Simulation summary

With AM05, we obtain for Cr2Ta5V [I4/mmm, tetragonal] a near-Fermi-level density of states (DOS, window half-width ≈ 0.4 eV) of 1.253 states/eV per atom.
With hybrid DFT (HSE06), we obtain for Nb4NiAs [P4/mcc] a near-Fermi-level density of states (DOS, window half-width ≈ 0.4 eV) of 0.575 states/eV per atom.